Computed values

| compound | symmetry | case | functional | remark | result |
|---|---|---|---|---|---|
| TiRu5Si4 | P4/mmm | - | HSE06 | - | theoretical band gap 0.00 eV |
| Au$_5$AgSi | P4/mmm, #123 | - | PBEsol | - | lowest optical phonon at the zone centre (negative if imaginary) 58.19 cm⁻¹; resistivity from phonons at 300 K (in the basal plane) 8.843 μΩ cm; resistivity from phonons at 300 K (along c) 8.413 μΩ cm; electron-phonon coupling constant λ 0.378; electrons' mean free path at 300 K 12.67 nm |
| CaNb$_2$Ir$_2$ | I4/mmm, #139 | - | rSCAN | - | formation energy -0.56 eV per atom |
| HfWCu | P4/nmm, #129 | - | PBEsol | - | density of states within about 0.2 eV of the Fermi level 0.458 states/eV per atom; shear modulus (Hill average) 84.39 GPa; Young's modulus (Hill average) 220.4 GPa; elastic constant C11 302.6 GPa; elastic constant C12 142.7 GPa; elastic constant C13 132.1 GPa |
| La$_3$Cd$_2$ | I4/mmm, #139 | - | HSEsol | - | density of states within about 0.2 eV of the Fermi level 0.957 states/eV per atom |
| PtAg$_5$ | P$\bar{6}$m2, #187 | - | EAM (force field) | - | elastic Debye temperature 231.1 K |
| PbSnSeTe | Pmm2 | - | vdW-DF2 | - | formation energy -0.47 eV per atom |
| AgCd$_2$BO$_4$ | I$\bar{4}$2m, #121 | in the unit cell of AgZn$_2$BO$_4$ | HSE12 | - | theoretical band gap 2.30 eV |
| TiMnAu$_4$ | C2/m, #12 | - | r2SCAN | - | formation energy -0.39 eV per atom |
| SrCaSe6 | P-4 | - | AM05 | - | mean electron effective mass 0.49 electron masses |
| LaAuZn$_2$ | R3m, #160 | - | PBEsol | without LO-TO splitting | highest zone-center phonon frequency 184 cm⁻¹ |
| Pb$_2$Hg$_4$Se$_3$S$_3$ | P1, #1 | - | HSE06 | - | theoretical smallest direct gap 2.041 eV |
| Li$_2$GaAlSe$_2$S$_2$ | C2, #5 | - | HSE06 | - | lowest optical phonon at the zone centre (negative if imaginary) 98.41 cm⁻¹ |
| Ni2PdSn | Cmcm | - | LDA | doubtful: it includes the strain energy of another functional's geometry | formation energy -0.29 eV per atom |
| HfV$_3$C$_2$N$_2$ | P3m1, #156 | - | r²SCAN-L | doubtful: it includes the strain energy of another functional's geometry | formation energy -0.74 eV per atom |
| CaNiPb | P4/nmm, #129 | - | PET-OMat-S (machine-learned potential) | - | volume 23.8 Å³ per atom |
| Pd6CuAu2Zn3 | Cmmm | at 5 GPa | PET-OMat-S (machine-learned potential) | - | lowest optical phonon at the zone centre (negative if imaginary) 68.59 cm⁻¹ |
| TaWS$_2$Te$_2$ | P3m1, #156 | - | r²SCAN+rVV10 | - | volume 22.6 Å³ per atom |
| LaHf2NbO8 | I-4 | - | MACE-MPA-0 (machine-learned potential) | doubtful: the cell is unstable against strain in DFT | elastic constant C11 247.6 GPa; elastic constant C12 103.3 GPa; elastic constant C13 95.67 GPa; elastic constant C33 219.0 GPa; elastic constant C44 15.11 GPa |
| NaMgBO$_3$ | P$\bar{1}$, #2 | - | mTASK | doubtful | hole mass (harmonic mean over directions) 4.630 m_e |
| InAl$_3$N$_3$P | Amm2, #38 | - | r2SCAN | - | lowest optical phonon at the zone centre (negative if imaginary) 67.51 cm⁻¹ |
| Cr$_{10}$MnCu | C2/m, #12 | - | SevenNet-l3i5 (machine-learned potential) | - | volume 11.5 Å³ per atom |
| Cu$_3$VSSe$_3$ | R3m, #160 | - | HSE06 | - | lowest optical phonon at the zone centre (negative if imaginary) 71.69 cm⁻¹ |
| Ag2GaAlSe4 | I-4 | - | PET-OMat-S+D3(BJ) (machine-learned potential) | - | elastic constant C44 11.33 GPa; Poisson's ratio (Hill average) 0.402; longitudinal speed of sound in a polycrystal 3.719 km/s; transverse speed of sound in a polycrystal 1.503 km/s; elastic Debye temperature 174.5 K |